compound, symmetry, case, theory, remark, result
Ba2YBiO6, R-3, at 300 K, DFT (r2SCAN), -, lattice thermal conductivity (a) 1.3 W/(m K); lattice thermal conductivity (b) 1.3 W/(m K); lattice thermal conductivity (c) 1.6 W/(m K)
CuBSe2, C2/m, at 600 K, DFT (r2SCAN), -, frequency below which heat is carried in 100 nm grains (90%) 216 cm-1
Ca2CoIr2, "Immm, orthorhombic", -, r²SCAN with spin–orbit coupling, -, magnetic anisotropy constant 2.28 MJ/m³; magnetic anisotropy energy 1.4 meV per magnetic atom
LaMgGa, P-62m, "neutral La vacancy, La-rich", DFT (r2SCAN), ends as Mg on La's site beside a vacancy of Mg, defect formation energy 2.79 eV